Within HSE06 with spin-orbit coupling, rhombohedral Cs₃BaSrAu₄Bi in R3m, #160 is found to have a HSE06 energy gap without minus with spin-orbit interaction of 0.00 eV.